At the r²SCAN level, an unsupported 1.24-nm-thick nanosheet with (100) faces, made of CoSi2 in Fm-3m (9 atomic planes, Si termination on each side, ordered O adsorption on the top surface at 7.1 atoms nm⁻²) (remark: magnetic here, unlike the bulk, perhaps spuriously) shows an adsorption height of O relative to the highest film atom of 1.13 angstrom and a smallest O adatom–Si nearest-neighbour separation of 1.72 angstrom.
At the r²SCAN level, an unsupported 3.08-nm-thick nanosheet with (111) faces, made of Rh in Fm-3m (14 layers of atoms, upper face decorated with ordered oxygen adatoms at an areal density of 8 nm⁻²) shows an adsorption height of O relative to the highest film atom of 1.16 angstrom and a smallest O adatom–Rh nearest-neighbour separation of 1.96 angstrom.